DFT results

At the optB88-vdW//rev-vdW-DF2 level, the reaction 1/2 [NiCl2]2(g) + 1/3 B2H6(g) → Ni(s) + 2/3 BCl3(g) + H2(g) (remark: this method missed its lab check, putting depositions too far uphill) shows an electronic reaction energy of -1.72 eV, a reaction free energy with each gas at 1 bar (200 °C) of -2.11 eV, a reaction free energy with each gas at 1 bar (300 °C) of -2.16 eV and a reaction free energy with each gas at 1 bar (400 °C) of -2.22 eV.
At the r2SCAN+rVV10//rev-vdW-DF2 level, the reaction 1/3 [CuCl]3(g) + 1/2 chd(g) → Cu(s) + 1/2 C6H6(g) + HCl(g) (chd: 1,3-cyclohexadiene) (remark: this method missed its lab check, putting depositions too far uphill) shows an electronic reaction energy of -0.41 eV, a reaction free energy with each gas at 1 bar (200 °C) of -0.83 eV, a reaction free energy with each gas at 1 bar (300 °C) of -0.90 eV and a reaction free energy with each gas at 1 bar (400 °C) of -0.98 eV.
According to r2SCAN+rVV10//rev-vdW-DF2, the reaction Ru(C6H6)(chd)(g) + 12 NH3(g) → Ru(s) + 12 HCN(g) + 19 H2(g) (chd: 1,3-cyclohexadiene) (remark: this method missed its lab check, putting depositions too far uphill) has an electronic reaction energy of 27.60 eV, a reaction free energy with each gas at 1 bar (200 °C) of 11.51 eV, a reaction free energy with each gas at 1 bar (300 °C) of 9.07 eV and a reaction free energy with each gas at 1 bar (400 °C) of 6.58 eV.
According to RPBE//rev-vdW-DF2, the reaction CoCp(CO)2(g) + 2 SiH4(g) → CoSi2(s) + CH3CCH(g) + C2H2(g) + 2 CO(g) + 7/2 H2(g) (remark: this method missed its lab check, putting depositions too far uphill) has an electronic reaction energy of 3.23 eV, a reaction free energy with each gas at 1 bar (200 °C) of 0.03 eV, a reaction free energy with each gas at 1 bar (300 °C) of -0.57 eV and a reaction free energy with each gas at 1 bar (400 °C) of -1.19 eV.
According to r2SCAN+rVV10//rev-vdW-DF2, W(s) formation from W(CH3)6(g) and 3 CH3CH(CH3)OH(g) with 3 CH3C(CH3)O(g) and 6 CH4(g) as by-products (remark: this method missed its lab check, putting depositions too far uphill) has an electronic reaction energy of -4.93 eV, a reaction free energy with each gas at 1 bar (200 °C) of -8.60 eV, a reaction free energy with each gas at 1 bar (300 °C) of -9.29 eV and a reaction free energy with each gas at 1 bar (400 °C) of -9.97 eV.